Task: estimate the HSE06 on r2SCAN geometries result for an O atom (bonded to 1 Ga and 2 Zn; 1.76 Å from the defect) at interstitial H (charge -1; as a hydroxyl; nearest metals Zn at 2.2 Å, In at 2.6 Å, Ga at 2.6 Å, In at 2.7 Å and In at 2.8 Å) in amorphous InGaZnO4 (cooled at 3 K/ps) (remark: such values missed their lab check; a learned potential made the glass; metals trap two of the electrons, and in HSE06 such forms are almost never as stable as charge +1; includes a lasting rearrangement of the glass).
Answer: ¹⁷O quadrupolar coupling constant C_Q 5.09 MHz